First-principles data

Within CCSD(T)//ωB97X-D3(BJ), bond scission in a free Zn(SH) molecule yielding Zn and SH (remark: not checked against measurements) is found to have a ΔE_diss(0 K) of 1.21 eV.